DFT results

According to DFT (PBEsol), Y3LuAg2O4 (Amm2) has a longitudinal sound velocity vl (polycrystalline) of 4.421 km/s, a polycrystalline transverse sound velocity of 2.308 km/s and an elastic Debye temperature θD of 296.7 K. According to PET-OMat-S (machine-learned potential), Sn5Ge4Si (Imm2) has a mean atomic volume of 29.5 Å^3/atom.